Computed values

1. Ag1 Al5 Co1 Ru3 (Cm), neutral Al vacancy (V_Al) (next to 2 Ag, 4 Al, 1 Co and 3 Ru), supercell size: 30 atoms: HSE06 density of electronic states g(E) within roughly 0.4 eV on either side of the Fermi level 0.237 states/eV per atom, spin polarization near EF -5.51 %, net spin magnetization integrated over the cell 8.746 μB, maximum local spin moment 2.483 μB
2. Al2 Bi1 O8 Sb1 (Cmmm), substitutional Hg on the Al site (Hg_Al), 1 in every 4 substituted: LAK calculated largest Eg near the Fermi energy 1.317 eV, calculated HOMO-LUMO gap 0.000 eV
3. Ba2 Ca1 O6 Ru1(110) surface (Fm-3m), film thickness 5.9 Å: HSE06 (remark: not the ground state) ionization potential 5.12 eV
4. Al2 B1 Ir6 (Fm-3m): PBEsol bulk modulus B0 294 GPa
5. S15 Sb1 Ta8 (P3m1): rVV10 lattice parameter a 6.723 Å, unit-cell parameter c 12.34 Å
6. Sc2Pd4Zn3 (C2/m): r²SCAN calculated density 8.436 g/cm³, mean nearest-neighbour distance 2.668 Å, lattice parameter a 8.408 Å, b-axis lattice constant 4.106 Å, unit-cell parameter c 8.332 Å, lattice angle β of the conventional cell 103.1 degrees
7. Ge1 Ni1 O3(11-20) surface (R-3), film thickness 9.9 Å: r²SCAN+rVV10 maximum local spin moment 1.692 μB
8. Au4 Ca2 Sn1 Zn3 (P-4m2), neutral Zn vacancy (V_Zn) (8-fold site), supercell size: 30 atoms: r²SCAN density of electronic states g(E) within roughly 0.4 eV on either side of the Fermi level 0.389 states/eV per atom
9. Pb3 S1 Se3 Sn1 (Amm2), neutral Sn on the S site (Sn_S), 32-atom host supercell, chemical potentials taken from the elemental phases: vdW-DF-C09 (remark: doubtful: it includes the strain energy of another functional's geometry) ΔEf 2.68 eV
10. Ni1 Y2 Zn1 (P4/mmm): SevenNet-0 (machine-learned potential) polycrystalline shear modulus in the Voigt-Reuss-Hill approximation 18.74 GPa, E_VRH 51.24 GPa, C11 107.5 GPa, C12 60.40 GPa, C13 44.73 GPa, C33 78.61 GPa
11. Au1 Hf4 Ir1 (P4/mmm): optB88-vdW density of electronic states g(E) within roughly 0.4 eV on either side of the Fermi level 0.585 states/eV per atom
12. Al4 Ni1 (I4/mmm): LDA formation energy per atom -0.27 eV per atom
13. Sb2 Sn1 Te4 (R-3m), substitutional Cl on the Te site (Cl_Te) (3-fold site), 1 in every 16 substituted: rVV10 substitution energy -0.50 eV
14. Co2V2O7 (C2/m), (010) surface, 8.5 Å film: HSE06 EA 3.84 eV
15. SrHfP2 (R3m), Te substituting for P (6-fold site), 1 in 14: PET-OMat-S (machine-learned potential) substitution energy 0.25 eV
16. Ba4 O12 Pb1 Sn3 (Im-3m): MVS (remark: doubtful) calculated largest Eg near the Fermi energy 1.260 eV